rev-vdW-DF2 gives BF3 adsorbed on Mo(110), with half a layer of O in threefold hollows (2×1) (coverage 0.89 per nm², intact) a shortest B_ads–O_surf bond distance of 1.55 Å.

PBE0-D3(BJ)/SMD//B3LYP-D4 gives the reaction of HBr with Ga(OH)2(H2O)–PH2 (model compound for GaP) that cleaves the Ga–P linkage in aqueous solution (3 further explicit waters, etchant at 1 mol/L, its parts already together, a path on which the metal first binds the new group) (remark: this method missed its lab check; includes the metal's uptake of water; the metal may hold too few waters) a Gibbs free energy of association of the separated reactants into the reactant complex at 25 °C of -30.9 kJ/mol, a ΔG of TS1 for Ga-Br bond formation at 25 °C with respect to the separate reactants of -10.5 kJ/mol, a ΔG of the first intermediate (bond unbroken, new non-aqua ligand on the metal) vs. separated reactants at 25 °C of -54.1 kJ/mol, a ΔG(TS2, 3 H transfers) vs. separated reactants at 25 °C of 6.6 kJ/mol, a Gibbs free energy change at 25 °C from the separated reactants to the second intermediate, with the bond intact and a new non-water ligand on the metal center of -22.7 kJ/mol and a Gibbs free energy change from the separated reactants to the product complex at 25 °C of -41.4 kJ/mol.

r²SCAN gives a Ga atom (bonded to 4 O; 3.62 Å from the defect) at interstitial H (charge +1; as a hydroxyl; nearest metals Ga at 2.3 Å, Zn at 2.7 Å, In at 2.7 Å, Ga at 2.9 Å and In at 2.9 Å) in amorphous In-Ga-Zn oxide (In:Ga:Zn = 1:3:2) (remark: not checked against measurements; a learned potential made the glass; without the cell's charged background, about 0.2 eV higher per unit of positive charge; with the core hole its sign may differ) an initial-state Ga 1s core-level binding energy shift relative to the Ga average in the defect-free film of 0.29 eV and an initial-state ΔBE(Ga 1s) vs. the same atom without the defect of -0.01 eV.

HSE06 on r²SCAN geometries predicts that an O atom (bonded to 2 In and 1 Ga; 3.84 Å from the defect) at interstitial H (charge -1; as a hydroxyl; nearest metals Ga at 2.4 Å, Ga at 2.5 Å, In at 2.6 Å, Zn at 3.0 Å and In at 3.1 Å) in amorphous In-Ga-Zn oxide (In:Ga:Zn = 5:1:3) (remark: such values missed their lab check; a learned potential made the glass; it may ionize in a larger cell; metals trap two of the electrons, and in HSE06 such forms are almost never as stable as charge +1; includes a lasting rearrangement of the glass) has an oxygen-17 quadrupolar coupling C_Q of 5.54 MHz.

r²SCAN predicts that wolfram (space group Im-3m) (under a constant hydrostatic pressure of 8 GPa, in shear on (112) along [-1-11], other stresses relaxed, stress and strain counted from the hydrostatic state) has a strain enthalpy at 19.2% shear strain of 253.3 meV per atom and a strain enthalpy at 21% shear strain of 287.3 meV per atom.

harmonic transition-state theory on rev-vdW-DF2 predicts that *CH2CHCH2O + *O → *CH2CHCHO + *OH on Rh(111) (remark: this method missed its lab check on barriers) has a log10 of the forward reaction rate per site in s⁻¹ at unit coverages and 200 °C of 2.4, a log10 of the forward reaction rate per site in s⁻¹ at unit coverages and 300 °C of 4.3, a log10 of the forward reaction rate per site in s⁻¹ at unit coverages and 400 °C of 5.6 and a log10 of the site-normalized backward rate constant in s⁻¹ at unit coverages, 300 °C of 0.3.

RPBE//rev-vdW-DF2 predicts that the reaction CH3C(O)CH2O* → CH2C(O)CH2O* + H* on Cu(111) (remark: not checked against measurements) has a surface reaction energy ΔE, each adsorbate in its own cell of 0.96 eV.

HSE06 predicts that Sc on Si's site in alpha-quartz SiO2 (space group P3221) (charge 0, spin 1/2, about C1 symmetry, nucleus: Si with 4 O at 1.59 to 1.67 Å, 1.67 Å from the atom with the most spin) (remark: HSE06, which gave the structure, may spread the hole too far; the isotropic part lacks core polarization) has an A_iso(²⁹Si) of 33.7 MHz and an anisotropic part b of the silicon-29 hyperfine interaction (where A∥ = a + 2b) of -0.93 MHz.

r²SCAN+rVV10 predicts that rocksalt-structured GaN with 2.08% of its cation sites taken by Li and 4.17% by Zr (stress-free, one quasi-random Ga45Zr2LiN48 cell) has an average Bader charge of Ga of 1.75 e, an average Bader charge of Li of 0.89 e, an average Bader charge of Zr of 2.40 e and an average Bader charge of N of -1.76 e.

transition-state theory on RPBE//r²SCAN+rVV10 gives the reaction O-H* + MoO2Cl2 → O-MoO2Cl* + HCl (first ligand exchange) on 4H-SiC(0001), with one OH on each top Si atom (0.98 nm² cell) (remark: r2SCAN+rVV10 missed its lab check on barriers; a higher saddle may lie on the way; on the hexagonally stacked one of this polytype's two terraces) a common logarithm of the barrier-crossing frequency per free site, in s⁻¹, from the gas at 1 Torr and 100 °C of -22.0, a common logarithm of the barrier-crossing frequency per free site, in s⁻¹, from the gas at 1 Torr and 200 °C of -17.6, a common logarithm of the barrier-crossing frequency per free site, in s⁻¹, from the gas at 1 Torr and 300 °C of -14.6 and a common logarithm of the barrier-crossing frequency per free site, in s⁻¹, from the gas at 1 Torr and 400 °C of -12.6.

r²SCAN+rVV10 gives rutile TiO2 with 1 Ti replaced by Al and 1 O by F in a supercell of 8 formula units (lowest arrangement found, (001) film at +2% biaxial strain, space group Cm, the ideal rutile cell's axes a ≤ b) (remark: not checked against measurements) a unit cell parameter a of 4.662 Å, a lattice parameter b of 4.662 Å, a unit cell parameter c of 2.909 Å, a volume per f.u. of 31.62 Å^3 and a maximum angular distortion of the unit cell from 90° of 0.9 deg.

RPBE + defect scattering theory gives a W-site vacancy (V_{W}) in Al5W (space group P6322) (remark: not checked against measurements; only the initial slope, as a whole at.% may add far less) a direction-averaged residual resistivity per atomic percent in the dilute limit of 110 μΩ cm per at.%.

transition-state theory on optB88-vdW//r²SCAN+rVV10 predicts that the reaction [C5H7O2]* + Ru(tmm)(CO)3 → [C5H7O2]Ru(tmm)(CO)2* + CO (Ru(tmm)(CO)3 = tricarbonyl(trimethylenemethane)ruthenium) at a full inhibitor layer of acetylacetone (enol) (bound by Hacac + OH* → C5H7O2* + H2O; 3.1 per nm²), less one molecule per cell, on amorphous Ta2O5 with 4.7 OH per nm² (1.27 nm² cell, gas at 10 Pa) (remark: not checked against measurements; one patch of a glass that a learned potential made; the slab has a lower form; with estimated vibrations) has a log10 of net reaction events per site per second at 150 °C, disregarding competing reactions of -8.5, a log10 of net reaction events per site per second at 250 °C, disregarding competing reactions of -6.9 and a log10 of net reaction events per site per second at 350 °C, disregarding competing reactions of -5.7.

r²SCAN predicts that C replacing N (C_{N}) in wurtzite indium mononitride (space group P63mc) has an unpaired electron number in the q = 0 state of 1 and a C site-projected magnetic moment inside the PAW augmentation sphere, defect charge 0 of 0.22 μB.

ωB97M-V/SMD//B3LYP-D4 gives the combined attack of HF(aq) and H3O⁺(aq) that cleaves the Si–N bond in silicon nitride modeled as the cluster Si(NH2)2F-NHSiH3 (3 further explicit waters, etchant at 1 mol/L, its parts already together, associative path) (remark: this method missed its lab check; the change with temperature is unreliable; probably overstates the barrier, as another protonated group would leave first; ωB97M-V's Si-N barriers are far below those from measured etch rates) a largest free energy barrier at 80 °C measured from the reactants or any preceding minimum of 26.3 kJ/mol and a per-bond log10 TST rate (rate in s⁻¹) for 1 M preassociated etchant at T = 80 °C of 9.0.

PBEsol ΔSCF on HSE06+D3(BJ) geometries predicts that an Al atom (bonded to 4 O at 1.70 to 1.86 Å; 1.6 Å into the amorphous Al2O3 from the interface) in a stack of amorphous-Al2O3/SnO(001) stack (remark: atoms' shifts narrowly missed their lab check; one small model of the interface; the frozen core made Al's shifts 12% off in test molecules) has an EB − ⟨EB⟩ for Al 2p (average taken inside the amorphous Al2O3) of -0.21 eV, an initial-state Al 2p CLS (vs. a-Al2O3 interior average) of -0.04 eV and a screening contribution to the Al 2p binding energy shift relative to the average in the amorphous Al2O3 interior of -0.17 eV.